{"compound": "Sb₆TeO₁₂", "space_group": "R3̄, rhombohedral", "method": "r²SCAN", "C33 [GPa]": 101.6, "C44 [GPa]": 11.28, "νH": 0.283, "isotropic aggregate VP [km/s]": 2.587, "transverse wave speed cT in a polycrystalline solid [km/s]": 1.423, "elastic-constant Debye temperature TD [K]": 184.6}
{"compound": "Cd₄BeSTe₄", "space_group": "R3m, rhombohedral", "method": "r²SCAN", "C33 [GPa]": 86.13, "C44 [GPa]": 14.02, "νH": 0.339, "isotropic aggregate VP [km/s]": 3.518, "transverse wave speed cT in a polycrystalline solid [km/s]": 1.734, "elastic-constant Debye temperature TD [K]": 185.3}